orthorhombic HfSi2(010)/hexagonal AlN(11-20) interface | r2SCAN+rVV10 with HSE06 band edges (remark: this method failed a lab check: a barrier's change between two metals on one substrate) | electron barrier height: 2.18 eV | hole barrier height: 3.46 eV
film of antiperovskite Sr3BiN(110) on cubic KCl(100) | r2SCAN+rVV10 with HSE06 band edges | barrier height for holes going from Sr3BiN to KCl: 5.49 eV | barrier height for electrons going from KCl to Sr3BiN: -0.378 eV
rhombohedral CuInO2(01-12) deposited on zircon-type HfSiO4(100) | r2SCAN+rVV10 | separation work: 1.45 J/m2 | shortest distance across the interface: 2.26 Å | interface dipole potential: -0.958 eV
1L-ZrSSe/1L-W0.25Mo0.75Te2 | r2SCAN+rVV10 with HSE06 band edges (remark: unreliable, as it has next to no gap) | barrier height for electrons going from W0.25Mo0.75Te2 to ZrSSe: -1.11 eV